Computed values

Formula  Symmetry  Case  Functional  Remark  Result
aluminum nitride  -  O–Zr complex (O(N)–Zr(Al)), charge 0, spin 1, about Cs symmetry, nucleus: Al with 4 N at 1.84 to 1.90 Å, 3.26 Å from the atom with the most spin, mean of 2 alike  DD-PBE0 on HSE06 geometries  the ground state is unsure  Voronoi spin population of the atom 0.012 electrons
monoclinic hafnium oxide  #14  Si–N complex (Si(Hf)–Nᵢ), charge +2, spin 1/2, about C1 symmetry, nucleus: Hf with 7 O at 2.01 to 2.31 Å, 3.18 Å from the atom with the most spin  PBEsol on HSE06 geometries  -  Voronoi spin population of the atom 0.015 electrons
germanium  -  substitutional Hg impurity (Hg(Ge)), at the measured lattice, charge 0, spin 1, about C3v symmetry, nucleus: Ge with 4 Ge at 2.42 to 2.45 Å, 4.1 Å from the atom with the most spin, mean of 3 alike  PBEsol on HSE06 geometries  the ground state is unsure; probably depends on the cell's size; sensitive to the k-mesh  Voronoi spin population of the atom 0.011 electrons
silicon  -  substitutional Au impurity next to a vanadium interstitial defect, charge 0, spin 1, about C3v symmetry, nucleus: Si with 4 Si at 2.35 to 2.36 Å, 8.22 Å from the atom with the most spin, mean of 3 alike  r2SCAN on HSE06 geometries  -  Voronoi spin population of the atom -0.017 electrons
zinc-blende SiGe  F-43m  Hg on Si's site, an ordered alloy, charge 0, spin 1, about C3v symmetry, nucleus: Ge with 3 Si at 2.37 Å and 1 Hg at 2.49 Å, 4.23 Å from the atom with the most spin  DD-PBE0 on HSE06 geometries  the ground state is unsure  Voronoi spin population of the atom 0.012 electrons
HfSiO4  I41/amd  B on Si's site next to P on Si's site, charge +1, spin 1/2, about Cs symmetry, nucleus: Hf with 8 O at 2.09 to 2.36 Å, 2.36 Å from the atom with the most spin  PBEsol on HSE06 geometries  -  Voronoi spin population of the atom -0.009 electrons
rutile titanium dioxide  -  W substitutional on Ti (W(Ti)), charge 0, spin 1, about Cs symmetry, nucleus: Ti with 6 O at 1.88 to 2.01 Å, 2.89 Å from the atom with the most spin  DD-PBE0 on HSE06 geometries  -  Voronoi spin population of the atom 0.095 electrons
corundum (alumina)  -  La–Cu complex (La(Al)–Cuᵢ), charge +3, spin 1, about C1 symmetry, nucleus: Cu with 6 O at 1.87 to 1.93 Å and 1 Al at 2.27 Å, part of the defect and with the most spin  r2SCAN on HSE06 geometries  -  Voronoi spin population of the atom 0.945 electrons
zinc-blende GaAs  F-43m  Hf on Ga's site, charge 0, spin 1/2, about D2 symmetry, nucleus: Ga with 4 As at 2.44 to 2.46 Å, 4.06 Å from the atom with the most spin, mean of 4 alike  DD-PBE0 on HSE06 geometries  -  Voronoi spin population of the atom 0.003 electrons
bixbyite yttrium oxide  -  Al–Ca complex (Al(Y)–Ca(Y)), charge 0, spin 1/2, on the Y site with 6 O at a mean 2.28 Å and the Y site with 6 O at a mean 2.28 Å, about C1 symmetry, nucleus: Y with 6 O at 2.23 to 2.38 Å, 2.28 Å from the atom with the most spin  PBEsol on HSE06 geometries  a lower, rearranged state exists  Voronoi spin population of the atom -0.007 electrons
4H-silicon carbide  #186  Pt substitutional on Si (Pt(Si)), 4H polytype, charge -1, spin 3/2, on the hexagonal site of Si, about C3v symmetry, nucleus: Si with 4 C at 1.87 to 1.89 Å, 6.19 Å from the atom with the most spin, mean of 3 alike  HSE  -  Voronoi spin population of the atom 0.004 electrons; p-orbital spin population in the atom's PAW sphere 0.001 electrons
gallium nitride  -  Mg–Zn complex (Mg(Ga)–Zn(Ga)), charge -1, spin 1/2, about C1 symmetry, nucleus: Ga with 4 N at 1.92 to 1.95 Å, 1.92 Å from the atom with the most spin, mean of 2 alike  PBEsol on HSE06 geometries  -  Voronoi spin population of the atom 0.000 electrons
low quartz (silica)  -  Cd substitutional on Si (Cd(Si)), charge +1, spin 3/2, about C1 symmetry, nucleus: Si with 4 O at 1.59 to 1.67 Å, 4.01 Å from the atom with the most spin  HSE  a lower, rearranged state exists  Voronoi spin population of the atom -0.004 electrons; local s-channel spin population (PAW-sphere projection) -0.004 electrons; p-orbital spin population in the atom's PAW sphere -0.009 electrons; integrated d spin density inside the atomic PAW sphere 0.003 electrons
gallium phosphide  -  Si–vacancy complex (Si(Ga)–V(Ga)), charge -1, spin 1/2, about C1 symmetry, nucleus: P with 4 Ga at 2.36 to 2.38 Å, 3.84 Å from the atom with the most spin, the higher in isotropic coupling's size of 2 such  HSE  -  Voronoi spin population of the atom 0.038 electrons; local s-channel spin population (PAW-sphere projection) 0.002 electrons; p-orbital spin population in the atom's PAW sphere 0.023 electrons
zinc-blende InP  F-43m  Si on In's site next to a vacancy of P, charge +1, spin 1/2, about Cs symmetry, nucleus: P with 1 Si at 2.28 Å and 3 In at 2.61 to 2.62 Å, 2.28 Å from the atom with the most spin, mean of 3 alike  PBEsol on HSE06 geometries  -  Voronoi spin population of the atom 0.058 electrons
HZO  #7  N–Sr complex (N(O)–Sr(Hf)), polar orthorhombic phase, Hf and Zr in alternate (001) planes, charge 0, spin 1/2, on the O site with 2 Hf and 1 Zr at a mean 2.11 Å, about C1 symmetry, nucleus: Hf with 7 O at 2.03 to 2.37 Å, 3.0 Å from the atom with the most spin  HSE  -  Voronoi spin population of the atom 0.008 electrons; p-orbital spin population in the atom's PAW sphere 0.001 electrons; integrated d spin density inside the atomic PAW sphere 0.006 electrons
monoclinic zirconia  -  La–vacancy complex (La(Zr)–V(O)), charge 0, spin 1/2, on the O site with 3 Zr at a mean 2.09 Å, about C1 symmetry, nucleus: La with 7 O at 2.24 to 3.13 Å, part of the defect, 3.38 Å from the atom with the most spin  PBEsol on HSE06 geometries  -  Voronoi spin population of the atom 0.184 electrons
zirconium silicate  #141  P–vacancy complex (P(Si)–V(Zr)), charge 0, spin 1/2, about C1 symmetry, nucleus: P with 4 O at 1.50 to 1.57 Å, part of the defect, 3.28 Å from the atom with the most spin  DD-PBE0 on HSE06 geometries  this charge is never the stable one  Voronoi spin population of the atom 0.000 electrons
hexagonal La2O3  P-3m1  Hf on La's site next to Zr on La's site, charge +1, spin 1/2, about Cs symmetry, nucleus: Zr with 5 O at 2.05 to 2.16 Å, part of the defect and with the most spin  HSE  this charge is never the stable one  Voronoi spin population of the atom 0.184 electrons; local s-channel spin population (PAW-sphere projection) 0.012 electrons; p-orbital spin population in the atom's PAW sphere 0.003 electrons; integrated d spin density inside the atomic PAW sphere 0.086 electrons; f-electron spin density integrated over the atomic PAW sphere 0.001 electrons
rutile tin dioxide  -  Cd substitutional on Sn (Cd(Sn)), charge 0, spin 1, about D2h symmetry, nucleus: Sn with 6 O at 2.06 to 2.07 Å, 4.21 Å from the atom with the most spin, mean of 8 alike  r2SCAN on HSE06 geometries  -  Voronoi spin population of the atom 0.000 electrons
bixbyite In2O3  Ia-3  Ir on In's site, charge +3, spin 3/2, on the In site with 6 O at a mean 2.18 Å, about S6 symmetry, nucleus: In with 6 O at 2.09 to 2.38 Å, 3.4 Å from the atom with the most spin, mean of 6 alike  r2SCAN on HSE06 geometries  -  Voronoi spin population of the atom 0.009 electrons
diamond (carbon)  -  Ge–vacancy complex (Ge(C)–V(C)), charge +1, spin 1/2, about C2h symmetry, nucleus: Ge with 6 C at 2.02 to 2.04 Å, part of the defect, 2.02 Å from the atom with the most spin  DD-PBE0 on HSE06 geometries  -  Voronoi spin population of the atom -0.006 electrons